Calculated properties

## zinc blende GaAs, boron–gallium complex (B<sub>Ga</sub>–Ga<sub>As</sub>), charge -1, spin 1/2, about Cs symmetry, nucleus: As with 4 Ga at 2.45 to 2.51 Å, 3.95 Å from the atom with the most spin, mean of 2 alike
r2SCAN on HSE06 geometries results
remark: the isotropic part lacks core polarization; in a test radical the isotropic part was over 25% off the all-electron value
isotropic ⁷⁵As hyperfine coupling a: 107 MHz
axial ⁷⁵As hyperfine coupling b (A∥ = a + 2b): 27.4 MHz